[transition-state theory on PBE0-D3(BJ)] gas-phase reaction Ga(OEt)3 + NH3 → Ga(NH2)(OEt)2 + EtOH (remark: not checked against measurements; the saddle lies below the separated products; the reactants first form a complex; the barrier from the reactants' complex may be much higher): log10 of the rate per molecule in s⁻¹ at a co-reactant partial pressure of 100 Pa and 200 °C = 5.6, log10 of the rate per molecule in s⁻¹ at a co-reactant partial pressure of 100 Pa and 300 °C = 5.1, log10 of the rate per molecule in s⁻¹ at a co-reactant partial pressure of 100 Pa and 400 °C = 4.7
[LAK on r²SCAN geometries] amorphous In-Ga-Zn-O (In:Ga:Zn = 10:1:1), O atom (bonded to 3 In; 3.95 Å from the defect) at interstitial H (charge -1; as a hydroxyl; nearest metals In at 2.6 Å, Ga at 2.7 Å, In at 2.7 Å, In at 2.7 Å and In at 2.8 Å) (remark: such values missed their lab check; a learned potential made the glass; it may ionize in a larger cell; metals trap two of the electrons, and in HSE06 such forms are almost never as stable as charge +1): ¹⁷O C_Q = 5.40 MHz